{"compound": "Cr4NbZr", "space_group": "F-43m", "method": "MS-B86bl", "E_form [eV per atom]": 0.09}